Computed values

| compound | symmetry | case | functional | remark | result |
|---|---|---|---|---|---|
| InGaSeTe | R3m | two-dimensional (2D) nanosheet, 1-layer slab | DFT-PBEsol | - | theoretical Eg 1.62 eV |
| barium zirconium tin oxide Ba₃Zr₂SnO₉ | Cmmm | - | PBE+U | doubtful | electron effective mass m* 0.64 m₀ |
| calcium oxide CaO | I4/mmm | v_O×, 32-atom supercell at +3% equibiaxial strain parallel to (001), O-rich growth conditions | vdW-DF-C09 | doubtful: it includes the strain energy of another functional's geometry | formation energy E_f 7.17 eV |
| intermetallic Ni₃Sn₂Bi₂ | C2/m | (110) surface plane, 11.6 Å thick film | DFT-PBEsol | - | density of electronic states g(E) within roughly 0.2 eV on either side of the Fermi level 0.481 states/eV per atom |